According to optB88-vdW//r2SCAN+rVV10, the reaction N-H* + SiH3Me → N-SiH2Me* + H2 (SiH3Me = methylsilane) on amorphous Si3N4 with 4.3 NH2 and 4.3 NH per nm² (1.16 nm² cell) (remark: r2SCAN+rVV10 missed its lab check on barriers; its edge-sharing tetrahedra may be unusually reactive; one patch of a glass that a learned potential made; the slab has a lower form) has an activation barrier from the adsorbed state of 1.50 eV and an energy of the transition state with respect to the separated reactants of 1.01 eV.
At the r2SCAN+rVV10 level, the reaction O-H* + Hf(OtBu)4 → O-Hf(OtBu)3* + tBuOH (Hf(OtBu)4 = tetrakis(tert-butoxo)hafnium) at a full inhibitor layer of bis(dimethylamino)dimethylsilane (bound by SiMe2(NMe2)2 + H* → SiC4H12N* + C2H7N; 2.1 per nm²), less one molecule per cell, on OH-terminated amorphous SiO2 (4.1 OH nm⁻²) (1.45 nm² supercell) (remark: not checked against measurements; crowded by its periodic images; one patch of a glass that a learned potential made; the reference layer relaxed to a lower form; the slab has a lower form) shows an activation barrier from the adsorbed state of 0.58 eV.
According to HSE06-D3(BJ)//r2SCAN+rVV10, the reaction SnH4(g) + H* → SnH3* + H2(g) (exchange with a surface group; the two bonds swap partners) at a surface Ge atom next to Si on H-passivated Si(001)-(2×1) (2.36 nm² surface cell) (remark: not checked against measurements) has an activation energy from the adsorbed state of 1.82 eV, an E_TS − E(separated reactants) of 1.46 eV, a reverse barrier height with respect to the products in their adsorbed state of 2.30 eV and a ΔE‡_overall, largest rise from any state to a subsequent one, desorption step included of 1.82 eV.
At the optB88-vdW//r2SCAN+rVV10 level, the reaction C4H9S* → C4H8 + SH* at a full inhibitor layer of butanethiol (bound by BuSH + NH2* → C4H9S* + NH3; 3.4 per nm²) on Si(100)-(2×1) with one Si–NH2 and one Si–H per dimer and all Si–NH2 sites along the same edge of the row (1.18 nm² supercell) (remark: r2SCAN+rVV10 missed its lab check on layers' densities and losses) shows an activation energy barrier of 2.39 eV, a heat of reaction at the DFT energy level (ΔE), to adsorbed products of 0.71 eV, a reaction energy including product desorption of 1.34 eV and an E_des of the gaseous product of 0.63 eV.
According to HSE06-D3(BJ)//r2SCAN+rVV10, the reaction Ga (second layer) + Ge (top layer) → Ga (top layer) + Ge (second layer) (direct exchange between the top two layers; the two bonded atoms swap places directly, with no adatom or vacancy to help) on clean Si(001)-2×1, with its top layer of Ge (2.36 nm² cell) (remark: not checked against measurements; its electronic state is in doubt) has an activation barrier from an intermediate of 1.09 eV and a barrier for the reverse reaction of 1.43 eV.
According to r2SCAN+rVV10, the reaction BuCCH → C6H9* + H* (by C-H scission; BuCCH = 1-hexyne) on bare Mo(110) surface (1.12 nm² supercell) (remark: this method missed its lab check on barriers) has an activation barrier from the adsorbed state of 1.11 eV and an energy of the transition state with respect to the separated reactants of -3.54 eV.
According to rev-vdW-DF2//r2SCAN+rVV10, the reaction O-H* + MoCl5 → O-MoCl4* + HCl at a full inhibitor layer of acetylacetone (enol) (bound by Hacac + OH* → C5H7O2* + H2O; 3.6 per nm²) on amorphous Al2O3 with 7.2 OH per nm² (1.11 nm² cell) (remark: not checked against measurements; a surface atom is drawn up, over an unknown barrier; an unconfirmed saddle; one patch of a glass that a learned potential made; the adsorbed precursor is ionized, so this holds only at about one per cell; the slab has a lower form) has an activation barrier from the adsorbed state of 1.93 eV.
At the r2SCAN+rVV10 level, the etch step *Al + *OH + HF(g) + HF(g) → *Al-F + HF(g) + H2O(g) (HF turning OH into H2O, with a second HF as the proton's relay) on slab of AlN(0001) with H2O on one quarter of the topmost Al atoms and OH on all the others (1.00 nm² surface cell) (remark: not checked against measurements; a higher saddle may lie on the way; other bonds change too; the polar slab has an unscreened field; the saddle covers only a later part of the step; the surface is metastable, as it has a lower form) shows an activation energy from the adsorbed state of 0.67 eV, an energy of the transition state with respect to the infinitely separated reactants of -1.05 eV and a ΔE_overall (maximum of later-state minus earlier-state energy, incl. desorption) of 1.37 eV.